First-principles data

HfO₂(1̄11) (monoclinic, hydroxylated, 2.3 terminal OH nm⁻² + 2.3 bridging OH nm⁻²), surface Hf atom (bonded to 6 O, and to N of the adsorbate; 1.8 Å below the adsorbate-free surface's top heavy atom; one of 2 alike) beside the adsorbed product of the step O-H* + Sn(NMe2)4 → O-Sn(NMe2)3* + HNMe2, at a coverage of 0.76/nm²
functional: r²SCAN+rVV10
remark: the product may have lower forms
distance from Hf to its nearest bonded O neighbour: 2.07 angstrom
longest Hf–O bond: 2.28 angstrom
d(Hf–N_ads): 2.45 angstrom